{"compound": "K₂PbS₄Zr", "space_group": "P2/m, no. 10", "method": "r2SCAN+rVV10", "electron effective mass mn* (density of states) [m₀]": 1.4, "effective DOS Nc (T = 300 K) [cm^-3]": 4.2e+19, "ΔE to next CB [eV]": 1.22, "mh* [m₀]": 0.44, "hole DOS mass mdh [m₀]": 0.58, "NV (300 K) [cm^-3]": 1.1e+19}
{"compound": "ErNa₂ScTe₄", "space_group": "P2/m, no. 10", "method": "r2SCAN+rVV10", "electron effective mass mn* (density of states) [m₀]": 1.3, "effective DOS Nc (T = 300 K) [cm^-3]": 3.5e+19, "ΔE to next CB [eV]": 0.00, "mh* [m₀]": 0.48, "hole DOS mass mdh [m₀]": 0.87, "NV (300 K) [cm^-3]": 2e+19}
{"compound": "CdP₂Rb₂Se₆", "space_group": "P2₁/c, no. 14", "method": "r2SCAN+rVV10", "electron effective mass mn* (density of states) [m₀]": 1.4, "effective DOS Nc (T = 300 K) [cm^-3]": 4.1e+19, "ΔE to next CB [eV]": 0.18, "mh* [m₀]": 1.4, "hole DOS mass mdh [m₀]": 2.2, "NV (300 K) [cm^-3]": 8.3e+19}
{"compound": "Pu2NBr3", "space_group": "C2/m", "method": "r2SCAN+rVV10", "electron effective mass mn* (density of states) [m₀]": 9.4, "effective DOS Nc (T = 300 K) [cm^-3]": 7.2e+20, "spacing of the two lowest conduction bands in the spin channel of the CBM [eV]": 0.00, "separation between Ec↑ and Ec↓ [eV]": 0.59, "mh* [m₀]": 5.3, "hole DOS mass mdh [m₀]": 4.9}